Task: estimate the DFT (r2SCAN) result for TaAgAl₂ (P4/mmm) (remark: doubtful).
Answer: Drude plasma energy (along c) 4.088 eV

Q: What does DFT (r2SCAN) give for RhAg₂ (I4/mmm)?
A: The Drude plasma energy (along c) is 5.477 eV, the resistivity times mean free path, ρλ (mean over directions) is 8.685 10⁻¹⁶ Ω m², the resistivity times mean free path, ρλ (in the basal plane) is 7.194 10⁻¹⁶ Ω m² and the resistivity times mean free path, ρλ (along c) is 14.84 10⁻¹⁶ Ω m².

Q: What does DFT (r2SCAN) give for ordered Sr₁.₅Ca₀.₅Mg (P4/mmm) (remark: doubtful)?
A: The Drude plasma energy (along c) is 3.279 eV.

Task: estimate the DFT-PBEsol result for RuCoNiAl₃ (P4mm) (-2% biaxial strain in the (001) plane) (remark: doubtful).
Answer: Drude plasma energy (along c) 3.513 eV

Q: What does DFT (r2SCAN) give for YTi₂Rh₃ (P4/mmm) (remark: doubtful: two programs disagree under PBEsol)?
A: The Drude plasma energy (along c) is 1.320 eV.

Task: estimate the DFT (r2SCAN) result for Y2SnN (R-3m) (remark: doubtful).
Answer: Drude plasma energy (along c) 2.168 eV and resistivity times mean free path, ρλ (along c) 58.64 10⁻¹⁶ Ω m²

Task: estimate the DFT (r2SCAN) result for VZnGa₂ (P4/mmm).
Answer: Drude plasma energy (along c) 5.498 eV, resistivity times mean free path, ρλ (mean over directions) 11.69 10⁻¹⁶ Ω m², resistivity times mean free path, ρλ (in the basal plane) 11.94 10⁻¹⁶ Ω m² and resistivity times mean free path, ρλ (along c) 11.21 10⁻¹⁶ Ω m²

Q: What does DFT (r2SCAN) give for Zr2AgGa (P4/mmm) (remark: doubtful)?
A: The Drude plasma energy (along c) is 3.292 eV and the resistivity times mean free path, ρλ (along c) is 26.90 10⁻¹⁶ Ω m².

Task: estimate the DFT (r2SCAN) result for MoIrNiZn (I-4m2) (on the lattice of TaIrNiZn) (remark: doubtful).
Answer: Drude plasma energy (along c) 2.449 eV and resistivity times mean free path, ρλ (along c) 35.14 10⁻¹⁶ Ω m²

Q: What does DFT-PBEsol give for LaTiZnGe₂ (I-4m2)?
A: The Drude plasma energy (along c) is 2.629 eV, the resistivity times mean free path, ρλ (mean over directions) is 19.74 10⁻¹⁶ Ω m², the resistivity times mean free path, ρλ (in the basal plane) is 21.44 10⁻¹⁶ Ω m², the resistivity times mean free path, ρλ (along c) is 17.05 10⁻¹⁶ Ω m², the Poisson's ratio (Hill average) is 0.262 and the longitudinal speed of sound in a polycrystal is 4.876 km/s.

Q: What does DFT (r2SCAN) give for BaAgAl₃ (I4mm) (remark: doubtful)?
A: The Drude plasma energy (along c) is 4.282 eV.

Task: estimate the DFT-PBEsol result for Sc2ZrN3 (P-3m1) (remark: doubtful: two programs disagree under PBEsol).
Answer: Drude plasma energy (along c) 3.790 eV

Q: What does DFT (r2SCAN) give for RhCu (P4/mmm)?
A: The Drude plasma energy (along c) is 6.164 eV, the resistivity times mean free path, ρλ (mean over directions) is 6.295 10⁻¹⁶ Ω m², the resistivity times mean free path, ρλ (in the basal plane) is 5.717 10⁻¹⁶ Ω m² and the resistivity times mean free path, ρλ (along c) is 7.892 10⁻¹⁶ Ω m².

Task: estimate the DFT-PBEsol result for WCu₅ (P-62m) (on the lattice of WRu5) (remark: doubtful).
Answer: Drude plasma energy (along c) 2.859 eV

Q: What does DFT (r2SCAN) give for ScY₃Ag₂ (P4/mmm) (on the lattice of LaY3Ag2) (remark: doubtful)?
A: The Drude plasma energy (along c) is 2.106 eV.

Q: What does DFT (r2SCAN) give for TiAgCu (I4mm) (on the lattice of ZrAgCu)?
A: The Drude plasma energy (along c) is 2.658 eV, the resistivity times mean free path, ρλ (mean over directions) is 18.71 10⁻¹⁶ Ω m², the resistivity times mean free path, ρλ (in the basal plane) is 16.61 10⁻¹⁶ Ω m² and the resistivity times mean free path, ρλ (along c) is 25.05 10⁻¹⁶ Ω m².